Within r²SCAN, a N–Re defect pair (NSe–ReW) in 2H-tungsten diselenide (P63/mmc, no. 194) (2H polytype, at the measured lattice, charge 0, Cs symmetry, atom: the defect's N, with 2 W and 1 Re as neighbours) is found to have a single-atom spring constant k_max along the stiffest direction with all other atoms clamped of 16.4 eV/Å², a middle eigenvalue of the on-site force-constant matrix with all other atoms held fixed of 16.3 eV/Å² and an on-site IFC (softest axis, other atoms fixed) of 15.3 eV/Å². A Ti–F defect pair (Ti_Si–F_i) in 4H-silicon carbide (4H polytype, charge +1, nearly C3v symmetry, atom: the defect's F, with 1 C and 1 Ti as neighbours) was studied in r²SCAN, where its single-atom spring constant k_max along the stiffest direction with all other atoms clamped equals 47.2 eV/Å², its middle eigenvalue of the on-site force-constant matrix with all other atoms held fixed equals 1.65 eV/Å² and its on-site IFC (softest axis, other atoms fixed) equals 1.40 eV/Å². A N–N defect pair (N_i–N_i) in aluminum nitride (charge -1, C1 symmetry, atom: the other of the defect's two N, with 2 N and 2 Al as neighbours) was studied in r²SCAN (remark: the defect has a further local mode, which wasn't calculated), where its single-atom spring constant k_max along the stiffest direction with all other atoms clamped equals 51.8 eV/Å², its middle eigenvalue of the on-site force-constant matrix with all other atoms held fixed equals 38.8 eV/Å² and its on-site IFC (softest axis, other atoms fixed) equals 10.3 eV/Å². An Al–N defect pair (AlC–NC) in cubic diamond (carbon) (charge -2, Cs symmetry, atom: the defect's N, with 2 C and 1 Al as neighbours) was studied in r²SCAN, where its single-atom spring constant k_max along the stiffest direction with all other atoms clamped equals 71.3 eV/Å², its middle eigenvalue of the on-site force-constant matrix with all other atoms held fixed equals 60.7 eV/Å² and its on-site IFC (softest axis, other atoms fixed) equals 16.7 eV/Å². A B–vacancy defect pair (BGa–VAs) in gallium(III) arsenide (charge +3, C3v symmetry, atom: the defect's B, with 3 As as neighbours) was studied in r²SCAN, where its single-atom spring constant k_max along the stiffest direction with all other atoms clamped equals 14.2 eV/Å², its middle eigenvalue of the on-site force-constant matrix with all other atoms held fixed equals 14.2 eV/Å² and its on-site IFC (softest axis, other atoms fixed) equals 5.47 eV/Å². Within r²SCAN, a F–vacancy defect pair (FN–VGa) in gallium(III) nitride (charge +1, Cs symmetry, atom: the defect's F, with 3 Ga as neighbours) (remark: the ground state's spin is unsure) is found to have a single-atom spring constant k_max along the stiffest direction with all other atoms clamped of 6.22 eV/Å², a middle eigenvalue of the on-site force-constant matrix with all other atoms held fixed of 5.58 eV/Å² and an on-site IFC (softest axis, other atoms fixed) of 3.75 eV/Å². Within r²SCAN, a Nb–Si defect pair (NbZr–SiZr) in baddeleyite (zirconium oxide) (charge +1, C1 symmetry, atom: the defect's Si, with 4 O as neighbours) is found to have a single-atom spring constant k_max along the stiffest direction with all other atoms clamped of 41.3 eV/Å², a middle eigenvalue of the on-site force-constant matrix with all other atoms held fixed of 38.1 eV/Å² and an on-site IFC (softest axis, other atoms fixed) of 26.6 eV/Å². Within r²SCAN, a B–H defect pair (B_Be–H_i) in wurtzite beryllia (P63mc, no. 186) (charge -4, C1 symmetry, atom: the defect's B, with 1 H, 1 O and 5 Be as neighbours) (remark: the structure may be metastable in r2SCAN) is found to have a single-atom spring constant k_max along the stiffest direction with all other atoms clamped of 43.1 eV/Å², a middle eigenvalue of the on-site force-constant matrix with all other atoms held fixed of 26.1 eV/Å² and an on-site IFC (softest axis, other atoms fixed) of 24.7 eV/Å². Within r²SCAN, a S–Se defect pair (SSi–SeSi) in silicon (charge 0, C3v symmetry, atom: the defect's S, with 3 Si as neighbours) is found to have a single-atom spring constant k_max along the stiffest direction with all other atoms clamped of 9.00 eV/Å², a middle eigenvalue of the on-site force-constant matrix with all other atoms held fixed of 8.91 eV/Å² and an on-site IFC (softest axis, other atoms fixed) of 4.29 eV/Å². Within r²SCAN, Ti on Hf's site next to interstitial H in HfO2 (Pca21) (charge 0, C1 symmetry, atom: the defect's H, with 1 O, 1 Ti and 1 Hf as neighbours) is found to have a single-atom spring constant k_max along the stiffest direction with all other atoms clamped of 45.9 eV/Å², a middle eigenvalue of the on-site force-constant matrix with all other atoms held fixed of 2.81 eV/Å², an on-site IFC (softest axis, other atoms fixed) of 2.06 eV/Å² and a H − D isotopic difference in harmonic zero-point vibrational energy (ZPVE) of 91 meV. An Al–Mg defect pair (AlZn–MgZn) in zinc(II) oxide (charge +1, Cs symmetry, atom: the defect's Mg, with 4 O as neighbours) was studied in r²SCAN, where its single-atom spring constant k_max along the stiffest direction with all other atoms clamped equals 14.6 eV/Å², its middle eigenvalue of the on-site force-constant matrix with all other atoms held fixed equals 13.7 eV/Å² and its on-site IFC (softest axis, other atoms fixed) equals 12.1 eV/Å².